We ran r²SCAN on a (100) slab of Mn4GaAl (Cmmm, no. 65) (7.8 Å thick) (remark: doubtful) and found that its average nearest-neighbor distance ⟨dNN⟩ is 2.449 angstrom, its z_max − z_min of the slab's atomic positions is 7.646 angstrom and its minimum nearest-neighbour distance is 2.399 angstrom.
When Cs2MgBrCl3 (Immm) is calculated with GGA-PBEsol, the B0 is 20 GPa.
When a (11-20) slab of PdAuSnBi (P3m1, no. 156) (6.4 Å thick) is calculated with HSE, the calculated E_gap is 0.00 eV.
When a (100) slab of BaPd2InAl (P4/nmm, no. 129) (6.8 Å thick) is calculated with mBEEF, the workfunction is 3.50 eV.
We ran HSE on Te substituting for Sb in In3GaAs2Sb2 (Pmm2) (1 in 8) and found that its calculated occupied-unoccupied gap is 0.000 eV.
We ran WC on Ni4Si (I4/m, no. 87) and found that its DOS near EF (about ±0.2 eV) is 1.113 states/eV per atom.
When CoPd2Ni5 (C2/m, no. 12) is calculated with GGA-PBEsol, the DOS near EF (about ±0.4 eV) is 1.343 states/eV per atom, the DOS spin polarization near EF is -58.81 % and the maximum site-projected spin moment is 1.775 μB.
We ran r²SCAN-L on a neutral Ru-on-Ir antisite (site 3 of 3) in RuIr3 (C2/m, no. 12) (Ir-rich limit, 32-atom supercell) (remark: doubtful: it includes the strain energy of another functional's geometry) and found that its E_form is 0.03 eV.
When Zr2PdS4 (I41/amd, no. 141) is calculated with GGA-PBEsol, the cell parameter a is 7.369 angstrom and the c-axis lattice parameter is 10.42 angstrom.
We ran r²SCAN on a (110) slab of L21 MnCo2Al (8.0 Å thick) (remark: doubtful) and found that its workfunction is 4.72 eV.
We ran HSE on FeRu3Co2Ni2 (Fmm2, no. 42) and found that its magnetic moment is 1.62 μB per atom.
We ran LAK on a (110) slab of gallium orthoarsenate (C2221, no. 20) (10.0 Å thick) and found that its ionization energy is 8.46 eV.